First-principles data

Calculations on Hf$_4$PbGe in I422 with TM yield a formation energy from the elements of -0.35 eV per atom.

Calculations on RuCuAl$_6$ in Fm-3m with r2SCAN yield a mass per unit volume of 4.760 g/cc, a ⟨d$_{NN}$⟩ of 2.721 Å, a unit-cell parameter a of 7.695 Å and a ⟨d$_{NN}$⟩ (Ru site, 12-fold coordination) of 2.721 Å.

With PBEsol, we obtain for RbZnP in P4/nmm a shear modulus (VRH average) of 16.71 GPa, an E$_{Hill}$ of 40.43 GPa, a stiffness matrix element C11 of 74.62 GPa, a stiffness matrix element C12 of 15.02 GPa, a stiffness matrix element C13 of 12.02 GPa and a stiffness matrix element C33 of 20.69 GPa.

With PBEsol+DMFT, we obtain for V$_4$ReCu$_3$As$_4$ in I4mm a max. long-lived d moment (PM state) of 0.251 μB, a maximum instantaneous local moment of a d shell of 1.843 μB and a m*/m$_{band}$ of 1.238.